First-principles data

formula & symmetry & system & method & result \\
\hline
MgZn5O6 & Cm & -2.4% uniaxial strain along [100] & PBE & calculated energy band gap 1.09 eV \\
NiAs-type MoN & P63/mmc & +2.25% biaxial strain in the (0001) plane, other dimensions held & PBEsol & density of states within about 0.2 eV of the Fermi energy 0.487 states/eV per atom; mean Fermi speed 6.768 10⁵ m/s; ΔE vs. the undeformed cell 23.48 meV atom⁻¹; direction-averaged in-plane stress σip (positive for tension) 17.01 GPa \\